binary-encounter-Bethe (BEB) theory on G0W0 levels//ωB97X-D3(BJ) run on gaseous PO2, name: phosphorus dioxide (remark: not checked against measurements) finished: electron energy at the peak of the ionization cross section = 90 eV
binary-encounter-Bethe (BEB) theory on G0W0 levels//ωB97X-D3(BJ) run on gaseous SnH(SiH3), name: hydrido(silyl)tin (remark: not checked against measurements) finished: electron energy at the peak of the ionization cross section = 50 eV
binary-encounter-Bethe (BEB) theory on G0W0 levels//ωB97X-D3(BJ) run on gaseous Sn(OMe)4, name: tetramethoxotin (remark: not checked against measurements) finished: electron energy at the peak of the ionization cross section = 81 eV
binary-encounter-Bethe (BEB) theory on G0W0 levels//ωB97X-D3(BJ) run on gaseous InMe(PH3), name: methyl(phosphine)indium (remark: not checked against measurements) finished: electron energy at the peak of the ionization cross section = 63 eV
binary-encounter-Bethe (BEB) theory on G0W0 levels//ωB97X-D3(BJ) run on gaseous GaCl2(dmp), name: dichloro(3-dimethylaminopropyl)gallium (remark: not checked against measurements) finished: electron energy at the peak of the ionization cross section = 73 eV
binary-encounter-Bethe (BEB) theory on G0W0 levels//ωB97X-D3(BJ) run on gaseous BCl(NH3), name: amminechloroboron (remark: not checked against measurements) finished: electron energy at the peak of the ionization cross section = 64 eV
binary-encounter-Bethe (BEB) theory on G0W0 levels//ωB97X-D3(BJ) run on gaseous InHI2, name: hydridodiiodoindium (remark: not checked against measurements) finished: electron energy at the peak of the ionization cross section = 56 eV
binary-encounter-Bethe (BEB) theory on G0W0 levels//ωB97X-D3(BJ) run on gaseous B(allyl)Me2, name: (allyl)dimethylborane (remark: not checked against measurements) finished: electron energy at the peak of the ionization cross section = 71 eV
binary-encounter-Bethe (BEB) theory on G0W0 levels//ωB97X-D3(BJ) run on gaseous AsOCl, name: chlorooxoarsenic (remark: not checked against measurements) finished: electron energy at the peak of the ionization cross section = 74 eV
binary-encounter-Bethe (BEB) theory on G0W0 levels//ωB97X-D3(BJ) run on gaseous SiH3OO, name: silylperoxyl radical (remark: not checked against measurements) finished: electron energy at the peak of the ionization cross section = 82 eV
binary-encounter-Bethe (BEB) theory on G0W0 levels//ωB97X-D3(BJ) run on gaseous InH2(OSiMe3), name: dihydrido(trimethylsiloxo)indium (remark: not checked against measurements) finished: electron energy at the peak of the ionization cross section = 74 eV
binary-encounter-Bethe (BEB) theory on G0W0 levels//ωB97X-D3(BJ) run on gaseous Al(vinyl)2, name: divinylaluminium (remark: not checked against measurements) finished: electron energy at the peak of the ionization cross section = 64 eV
binary-encounter-Bethe (BEB) theory on G0W0 levels//ωB97X-D3(BJ) run on gaseous ZnI2, name: zinc diiodide (remark: not checked against measurements) finished: electron energy at the peak of the ionization cross section = 58 eV
binary-encounter-Bethe (BEB) theory on G0W0 levels//ωB97X-D3(BJ) run on gaseous SnH2(CF3), name: dihydrido(trifluoromethyl)tin (remark: not checked against measurements) finished: electron energy at the peak of the ionization cross section = 86 eV
binary-encounter-Bethe (BEB) theory on G0W0 levels//ωB97X-D3(BJ) run on gaseous SnEt2, name: diethyltin (remark: not checked against measurements) finished: electron energy at the peak of the ionization cross section = 64 eV
binary-encounter-Bethe (BEB) theory on G0W0 levels//ωB97X-D3(BJ) run on gaseous In(NMe2)3, name: tris(dimethylamido)indium (remark: not checked against measurements) finished: electron energy at the peak of the ionization cross section = 74 eV